Q: What does transition-state theory on RPBE give for a single W adatom on one layer of pseudomorphic Pt on Ir(111) (remark: not checked against measurements; the added element's arrangement is assumed; the prefactor is assumed, and may be tenfold off)?
A: The atomic exchange rate per path, adatom with surface atom, at 25 °C is 1700 s⁻¹, the atomic exchange rate per path, adatom with surface atom, at 100 °C is 180000 s⁻¹, the atomic exchange rate per path, adatom with surface atom, at 250 °C is 3.8e+07 s⁻¹ and the atomic exchange rate per path, adatom with surface atom, at 400 °C is 8.1e+08 s⁻¹.

Q: What does transition-state theory on PBEsol give for a gold adatom on molybdenum (100) (remark: the same calculation in r2SCAN+rVV10 missed its lab check on barriers; probably depends on the cell's size; the prefactor is assumed, and may be tenfold off)?
A: The atomic exchange rate per path, adatom with surface atom, at 25 °C is 7.9e-05 s⁻¹, the atomic exchange rate per path, adatom with surface atom, at 100 °C is 0.14 s⁻¹, the atomic exchange rate per path, adatom with surface atom, at 250 °C is 750 s⁻¹ and the atomic exchange rate per path, adatom with surface atom, at 400 °C is 87000 s⁻¹.

Task: estimate the transition-state theory on RPBE with r2SCAN+rVV10's prefactor result for one Ir adatom on the Au(111) surface biaxially compressed by 3% (remark: not checked against measurements; functionals disagree on its spin; the prefactor is assumed, and may be tenfold off).
Answer: atomic exchange rate per path, adatom with surface atom, at 25 °C 180000 s⁻¹, atomic exchange rate per path, adatom with surface atom, at 100 °C 5e+06 s⁻¹, atomic exchange rate per path, adatom with surface atom, at 250 °C 2.3e+08 s⁻¹ and atomic exchange rate per path, adatom with surface atom, at 400 °C 1.9e+09 s⁻¹

Task: estimate the transition-state theory on PBEsol result for the W adatom on pseudomorphic 2 ML Pd/Ru(0001) (remark: not checked against measurements; the added element's arrangement is assumed; the prefactor is assumed, and may be tenfold off).
Answer: atomic exchange rate per path, adatom with surface atom, at 25 °C 0.16 s⁻¹, atomic exchange rate per path, adatom with surface atom, at 100 °C 110 s⁻¹, atomic exchange rate per path, adatom with surface atom, at 250 °C 200000 s⁻¹ and atomic exchange rate per path, adatom with surface atom, at 400 °C 1.3e+07 s⁻¹

Q: What does transition-state theory on r2SCAN+rVV10 give for a single W adatom on Cu(100) with Ru in a quarter of its top layer (remark: not checked against measurements; the adatom is metastable, as it's lower once it enters or rearranges the surface; the slab's magnetism may be an artefact; the added element's arrangement is assumed; the prefactor is assumed, and may be tenfold off)?
A: The atomic exchange rate per path, adatom with surface atom, at 25 °C is 9.2e+06 s⁻¹, the atomic exchange rate per path, adatom with surface atom, at 100 °C is 1.7e+08 s⁻¹, the atomic exchange rate per path, adatom with surface atom, at 250 °C is 5.2e+09 s⁻¹ and the atomic exchange rate per path, adatom with surface atom, at 400 °C is 3.7e+10 s⁻¹.

Q: What does transition-state theory on r2SCAN+rVV10 give for a single tungsten adatom on the (111) surface of aluminum whose outermost layer is 25 at.% tungsten (remark: not checked against measurements; the adatom is partly embedded, or the surface buckles under it; the added element's arrangement is assumed; the prefactor is assumed, and may be tenfold off)?
A: The atomic exchange rate per path, adatom with surface atom, at 25 °C is 130000 s⁻¹, the atomic exchange rate per path, adatom with surface atom, at 100 °C is 5.7e+06 s⁻¹, the atomic exchange rate per path, adatom with surface atom, at 250 °C is 4.6e+08 s⁻¹ and the atomic exchange rate per path, adatom with surface atom, at 400 °C is 5.6e+09 s⁻¹.

Task: estimate the transition-state theory on RPBE with r2SCAN+rVV10's prefactor result for a silver adatom on platinum (100) (remark: the same calculation in r2SCAN+rVV10 missed its lab check on barriers; the prefactor is assumed, and may be tenfold off).
Answer: atomic exchange rate per path, adatom with surface atom, at 25 °C 0.13 s⁻¹, atomic exchange rate per path, adatom with surface atom, at 100 °C 60 s⁻¹, atomic exchange rate per path, adatom with surface atom, at 250 °C 66000 s⁻¹ and atomic exchange rate per path, adatom with surface atom, at 400 °C 3.2e+06 s⁻¹